Crystal; Space group; Theory; net magnetic moment μ [Bohr magnetons per atom]
Zn3IrBa; Imma; r2SCAN; 0.00